DFT results

Compound & Space group & Case & Functional & Remark & Result \\
\hline
orthorhombic LaIr$_{2}$Al$_{3}$ & Cmcm, no. 63 & neutral La on the Ir site, pure-element reservoirs, 24-atom supercell & r2SCAN & - & formation energy E$_{f}$ 4.33 eV \\
orthorhombic Ag$_{2}$ClBr(100) surface & Fmm2, no. 42 & 16.8 Å slab & AM05 & - & ionization potential 6.03 eV \\
trigonal ZrRuAl & P31m, no. 157 & Sn-for-Al substitution, substituted fraction x = 1/9 & r2SCAN & - & energy of substitution 0.28 eV \\
cubic MnAl (manganese aluminum) & Pm$\bar{3}$m, no. 221 & Ti-for-Mn substitution, substituted fraction x = 1/16 & HSE06 & doubtful & net μ$_{spin}$ per cell 57.48 Bohr magnetons \\
rhombohedral Rb$_{2}$K$_{2}$BeAs$_{2}$(11$\bar{2}$0) surface & R$\bar{3}$m, no. 166 & 14.2 Å slab & PET-OMAD-S (machine-learned potential) & - & E$_{surf}$ 0.28 J/m^2 \\
triclinic GeCr$_{2}$VSe$_{4}$S$_{2}$ & P1, no. 1 & - & r2SCAN & - & net spin moment 0.75 μB per atom \\
tetragonal Hf$_{5}$Ru$_{4}$Zn & P4/mmm, no. 123 & - & MACE-MPA-0 (machine-learned potential) & - & compression modulus 171 GPa \\
orthorhombic SrCu$_{2}$O$_{3}$ & Pmmn, no. 59 & H-for-O substitution (6-fold site), substituted fraction x = 1/24 & HSE06 & doubtful: it includes the strain energy of another functional's geometry & energy of substitution 2.28 eV \\